Calculated properties

| compound | symmetry | functional | ΔEf [eV per atom] |
|---|---|---|---|
| Rh2Fe3 | I4/mmm | DFT-HSE06 | -0.47 |
| Ir2CuAl6 | #164 | DFT-r2SCAN | -0.58 |